Crystal, Case, Theory, Remark, Bader effective charge of the Se being attacked [e], Bader charge of the leaving selenium [e], Bader effective charge of the S atom originating from the molecule [e], q_Bader(transferred H) [e]
amorphous-phase GeSe2, "reaction Se-Se + H2S → Se-SH + H-Se of one molecule with one Se-Se bond, at one 2.36 Å bond picked as typical, with the attacked Se bonded to 1 Se and 1 Ge, and the leaving Se to 1 Ge and 1 Se at an angle of 98° to the bond, at the transition state", r2SCAN+rVV10, a learned potential made the glass; other bonds change too; the highest of 2 saddles, 0.18, -0.14, -0.12, -0.04